DFT results

- β-Ga2O3, P(O) defect, on the O site with 4 Ga neighbours at a mean 2.01 Å, and after taking an electron on the O site with 3 Ga neighbours at a mean 1.87 Å, net spin 0 μB at charge +7 and 1 μB at charge +6: DD-r2SCAN (remark: it has rearranged away from the named sites; the same atoms are lower as another defect; one charge is never the lowest (negative U); an unsure charge correction; one vibration describes it poorly; the host also self-traps holes; from an extrapolated curve; such barriers missed their lab check, and real ones can be far lower) Marcus-theory energy barrier to hole capture, initial charge +6 0.01 eV
- zinc-blende AsGa (space group #216), Zn(Ga)-V(As), net spin 1 μB at charge -1 and 0 μB at charge -2: hybrid DFT (HSE06) (remark: one charge is never the lowest (negative U); the carrier moves to other atoms on the way, and a lower barrier may exist; one vibration describes it poorly; such barriers missed their lab check, and real ones can be far lower) Marcus-theory energy barrier to hole capture, initial charge -2 0.23 eV